## Pb (space group No. 225)
rVV10 results
single-crystal elastic constant C33: 48.9 GPa
single-crystal elastic constant C44: 17.4 GPa
single-crystal elastic constant C66: 17.4 GPa
expt.: C44 = 14.9 GPa (single crystal)

## MAX-phase Ti<sub>2</sub>GaN
LAK results
single-crystal elastic constant C33: 302 GPa
single-crystal elastic constant C44: 132 GPa
single-crystal elastic constant C66: 126 GPa

## Cr<sub>2</sub>GeC MAX phase (space group No. 194)
PBEsol results
single-crystal elastic constant C33: 367 GPa
single-crystal elastic constant C44: 95.3 GPa
single-crystal elastic constant C66: 85.1 GPa

## FeCr2O4 (space group Fd-3m)
PBE0 results
single-crystal elastic constant C33: 258 GPa
single-crystal elastic constant C44: 91.1 GPa
single-crystal elastic constant C66: 91.1 GPa
expt.: C44 = 117 GPa (chromite, spinel, single crystal, 298 K)